DFT results

1. CCuNa₃O₇P [P2₁/m, no. 11]: r²SCAN CBM effective mass 17.00 m0
2. BeH₄Rb₂ [Pnma, no. 62]: r²SCAN density-of-states mass of conduction electrons 1.7 m0, NC (300 K) 5.3e+19 cm⁻³, spacing of the two lowest CBs 0.00 eV, effective mass of a hole (m*h) 3.8 m0, m*_DOS,h 8.3 m0, effective valence band density of states (300 K) 6e+20 cm⁻³
3. thallium tin trichloride (TlSnCl₃) [R-3, no. 148]: HSE calculated minimum vertical gap between the valence and conduction bands 4.37 eV, calculated band gap including spin-orbit coupling 4.01 eV, calculated Eg^dir (with SOC) 4.12 eV
4. Tb2Ni2Sn [Immm]: r²SCAN (remark: metallic, and in good metals electrons carry most of the heat) K/G 3.02, longitudinal wave velocity 3.87 km s⁻¹, transverse sound velocity 1.86 km s⁻¹, mean acoustic wave velocity 2.09 km s⁻¹, ΘD 230 K, κph,min 0.58 W/m-K
5. HfIn₅Y₄ [P4/mmm, no. 123]: r²SCAN average atomic basin volume of yttrium from Bader analysis 18.4 Å3, average atomic basin volume of hafnium from Bader analysis 20.1 Å3, average atomic basin volume of indium from Bader analysis 32.2 Å3
6. CuSnSr [Imm2, no. 44], 119Sn Mössbauer resonance: r²SCAN mean IS (vs. CaSnO₃ or SnO₂) 1.90 mm/s
7. bcc zirconium: r²SCAN Drude plasma energy ħΩ_p 6.30 eV, root-mean-square Fermi velocity 4.49 ×10⁵ m/s, product of electrical resistivity ρ and carrier mean free path λ 5.81 ×10⁻¹⁶ Ω m²
8. AlPt₁₅Sn₄ [P4/mmm, no. 123]: r²SCAN V/N 16.0 Å^3/atom
9. C₂₀H₂₈S₄ [P-1, no. 2]: r2SCAN+rVV10 ΔE(VB1–VB2) 1.53 eV
10. Y3Au4Ge4 [Immm]: r²SCAN PDOS(EF) of yttrium 4d orbitals per eV per atom of Y 0.35, PDOS(EF) of gold 5d orbitals per eV per atom of Au 0.069, PDOS(EF) of germanium 4s orbitals per eV per atom of Ge 0.028, PDOS(EF) of germanium 4p orbitals per eV per atom of Ge 0.15
11. Ga₄HfRu₅ [P4/mmm, no. 123]: r²SCAN maximum ρλ over the transport axes 17.8 ×10⁻¹⁶ Ω m², transport spin polarization 1 %
12. Hf₂Te₃ [P2₁/m, no. 11]: r2SCAN+rVV10 average Bader charge of Hf 1.56 e, average Bader charge of Te -1.04 e